DFT results

Compound & Symmetry & Method & Lowest ω_opt(Γ) (< 0 if imaginary) [1/cm] \\
\hline
orthorhombic CSi & Amm2, orthorhombic & GFN1-xTB (tight binding) & 150.9 \\